DFT results

Compound  Symmetry  Case  Method  Mean initial-state Ni 2p3/2 core-level binding energy [eV]  Range of initial-state Ni 2p3/2 binding energies across sites [eV]
SrNiSi$_{3}$  I4mm, no. 107  element: Ni  r²SCAN, initial state alone  853.08  0.00